First-principles data

| formula | theory | result |
|---|---|---|
| intralayer interstitial W in free-standing monolayer WSe2 (2H phase) | rev-vdW-DF2 | favored charge state with the Fermi energy at the gap centre 0.00 e |
| Nb on W's site beside a vacancy of S in free-standing monolayer 2H-WS2 | HSE06 | favored charge state with the Fermi energy at the gap centre -1 e; highest thermodynamically stable charge state 0.00 e; q_min (stable charge states) -1 e |